First-principles data

compound	symmetry	case	method	remark	result
strontium iron cobalt silicide (SrFeCoSi2)	I-4m2, No. 119	(100) surface plane, 5.9 Å thick film	HSE	-	net magnetic moment μ 0.7 μB/atom
titanium gallium arsenide (Ti10Ga3As3)	P-62m, No. 189	vanadium replacing titanium (next to 2 As, 3 Ga and 10 Ti), sublattice concentration 1/20	HSE12	-	largest atomic spin magnetic moment 2.133 μB
cesium palladium telluride (CsPdTe)	C2/m, No. 12	(010) surface plane, 6.9 Å thick film	r²SCAN	-	surface energy σ 0.6 J m-2
Sc2H2ClBr3	P3m1	Te substituting for Br (site 3 of 3), 1 in 12	mTASK	-	net μ_spin per cell 1 μB; largest atomic spin magnetic moment 0.452 μB
Al2PAs(11-20) slab	P-6m2, No. 187	9.1 Å thick film	HSE	-	calculated bandgap energy 1.7 eV
Pb7S4Se3	C2/m, No. 12	As(Se) defect (site 2 of 2), sublattice concentration 1/9	PET-OMat-S (machine-learned potential)	-	energy of substitution 1.4 eV
scandium palladium sulfide (ScPd5S)	P4/mmm, No. 123	-	OFR2	-	density of states within about 0.4 eV of the Fermi energy 0.426 states/eV per atom
PtOF2	-	Cl substituting for F (2-fold site) in a sheet, 1 in 16	SOGGA	doubtful	electron affinity χ 7.5 eV